Calculated properties

Crystal  Space group  Functional  Result
monoclinic Al2GeI8  C2/m  r2SCAN+rVV10  ρ 4.31 g cm⁻³; E_hull (compound itself excluded from the hull) 9 meV/atom; cohesive energy E_c 2.73 eV per atom
Pr2C2S  C2/c  r2SCAN+rVV10  ρ 5.67 g cm⁻³; E_hull (compound itself excluded from the hull) -22 meV/atom; electronic DOS g(E_F) 0.26 per eV per atom
orthorhombic Cs12MnIr3F28  Immm  DFT-r2SCAN  ρ 5.11 g cm⁻³; E_hull (compound itself excluded from the hull) 1 meV/atom; cohesive energy E_c 3.94 eV per atom
cubic Cu6ZnO8  Fm-3m  DFT-r2SCAN  ρ 5.22 g cm⁻³; E_hull (compound itself excluded from the hull) 46 meV/atom; cohesive energy E_c 3.97 eV per atom; electronic DOS g(E_F) 0.20 per eV per atom
Ba7CaNb4V4O24  Cm  r2SCAN+U  ρ 6.21 g cm⁻³; E_hull (compound itself excluded from the hull) 14 meV/atom
tetragonal Fe3Ni13  P4/mmm  DFT-r2SCAN  ρ 8.97 g cm⁻³; E_hull (compound itself excluded from the hull) 6 meV/atom; cohesive energy E_c 4.75 eV per atom; electronic DOS g(E_F) 0.75 per eV per atom
BaPd2Bi2  P21/m  DFT-r2SCAN  ρ 9.62 g cm⁻³; E_hull (compound itself excluded from the hull) -53 meV/atom; cohesive energy E_c 3.66 eV per atom; electronic DOS g(E_F) 0.50 per eV per atom
pyrochlore Y2Ru2O7  -  r2SCAN+U  ρ 6.23 g cm⁻³; E_hull (compound itself excluded from the hull) -54 meV/atom
trigonal Ca7MnRu16O48  P-31m  DFT-r2SCAN  ρ 5.05 g cm⁻³; E_hull (compound itself excluded from the hull) 29 meV/atom; cohesive energy E_c 5.14 eV per atom
cubic SrCd  Pm-3m  DFT-r2SCAN  ρ 5.04 g cm⁻³; E_hull (compound itself excluded from the hull) -14 meV/atom; cohesive energy E_c 1.77 eV per atom; electronic DOS g(E_F) 0.69 per eV per atom
tetragonal AgZnGaSe3  I-42d  r2SCAN+rVV10  ρ 5.59 g cm⁻³; E_hull (compound itself excluded from the hull) 15 meV/atom; cohesive energy E_c 3.27 eV per atom
Hf3CN2  Immm  DFT-r2SCAN  ρ 13.44 g cm⁻³; E_hull (compound itself excluded from the hull) -1 meV/atom; electronic DOS g(E_F) 0.25 per eV per atom
Mg15PdSi8O32  R-3m  r2SCAN0  ρ 3.85 g cm⁻³; E_hull (compound itself excluded from the hull) 68 meV/atom
orthorhombic MgCd2Se2S  Cmc21  DFT-r2SCAN  ρ 4.55 g cm⁻³; E_hull (compound itself excluded from the hull) 34 meV/atom; cohesive energy E_c 3.01 eV per atom
Ta3SiN  Cmcm  DFT-r2SCAN  ρ 14.00 g cm⁻³; E_hull (compound itself excluded from the hull) 84 meV/atom; cohesive energy E_c 7.51 eV per atom; electronic DOS g(E_F) 0.33 per eV per atom
hexagonal LiB  P63/mmc  DFT-r2SCAN  ρ 1.36 g cm⁻³; E_hull (compound itself excluded from the hull) 31 meV/atom; cohesive energy E_c 4.09 eV per atom; electronic DOS g(E_F) 0.17 per eV per atom